Calculated properties

[r2SCAN] CuZr2Sb3 in P-4m2: density of states within about 0.4 eV of the Fermi energy = 0.504 states/eV per atom